According to r2SCAN+U, sodium iron oxide (Na4FeO3) (space group P21/c, #14) has an energy above hull of 2 meV/atom and a density of 2.79 g/cm³. Measurements on Na4FeO3 (Cc) find a density of 2.75 g/cm³ (single crystal).